Simulation summary

Formula, System, Theory, Remark, ¹⁷O quadrupole coupling constant (C_Q) [MHz]
low-density a-InGaZnO₄ (ρ = 5.53 g/cm³), "O atom (bonded to 3 In; to 4 In without the defect; 2.52 Å from the defect) at an O vacancy holding two H (charge 0; as two H on metals; the missing O was bonded to 3 In and 1 Ga; nearest metals Ga at 1.9 Å, In at 2.3 Å, In at 2.4 Å, In at 2.8 Å and In at 3.6 Å)", HSE06 on r²SCAN geometries, such values missed their lab check; a learned potential made the glass; includes a lasting rearrangement of the glass, -4.37